Simulation summary

| Compound | System | Theory | Remark | Quadrupole coupling C_Q of ⁶⁷Zn [MHz] |
|---|---|---|---|---|
| In-Zn-O in the amorphous phase (In:Zn at. ratio 1:5) | Zn atom (bonded to 4 O at 1.90 to 2.20 Å), non-defective cell, melt-quench realization 5 | HSE06 on r2SCAN geometries | such values missed their lab check; a learned potential made the glass; the sign means little, as η is near 1 | -25.7 |